Simulation summary

Calculations on Al2 Ga2 N7 Sc3 [R3m] (+2.4% strain applied along the [112̄0] axis) with GGA-PBEsol yield a hole mass (harmonic mean over directions) of 0.538 m_e, an energy relative to the unstrained cell of 6.382 meV/atom and a uniaxial stress, positive in tension of 8.457 GPa.
With r²SCAN, we obtain for Hg4 Mg1 S6 Zn1 [Cm] a hole mass (harmonic mean over directions) of 0.251 m_e.